Mo(PhEt)2 adsorbed on Mo(110) precovered with 4.6 H per nm², 1.75 nm² cell, PhEt: ethylbenzene / rev-vdW-DF2 / nearest surface Mo distance from adsorbate C: 2.26 angstrom / nearest surface Mo distance from adsorbate H: 2.17 angstrom / r$_{max}$(C–C), adsorbate-internal bonds: 1.53 angstrom / length of the longest Mo-C bond within the adsorbed species: 2.44 angstrom
A15 PtMo$_{3}$ (Pm$\bar{3}$n), r2SCAN structure / HSE06 (remark: the lattice has imaginary phonons at 295 K in one or more functionals) / ρ₀λ figure of merit in the constant-mean-free-path approximation: 9.92 ×10⁻¹⁶ Ω m²